bare Ru(0001) slab, reaction CoCp(CO)2 → C7H4CoO2* + H* (by C-H scission; CoCp(CO)2 = dicarbonyl(cyclopentadienyl)cobalt) at a full inhibitor layer of bis(dimethylamino)dimethylsilane (bound by SiMe2(NMe2)2 → SiC6H17N2* + ½ H2; 1.9 per nm²), cell footprint 1.57 nm² by r²SCAN+rVV10 (remark: an unconfirmed saddle; the inhibitors move aside, over an unknown barrier) => r‡(C–H) for the reacting atoms 1.56 Å, r‡(H–Ru) for the reacting atoms 1.63 Å, r‡(C–Ru) for the reacting atoms 2.08 Å
bare W(110), reaction Hf(OtBu)4 → C16H35HfO4* + H* (by C-H scission; Hf(OtBu)4 = tetrakis(tert-butoxo)hafnium) at a full inhibitor layer of 3-hexyne (bound by hexyne → C6H9* + ½ H2; 3.4 per nm²), less one molecule per cell,, 1.48 nm² cell by r²SCAN+rVV10 (remark: an unconfirmed saddle) => r‡(C–H) for the reacting atoms 1.39 Å, r‡(H–W) for the reacting atoms 1.81 Å, r‡(C–W) for the reacting atoms 2.43 Å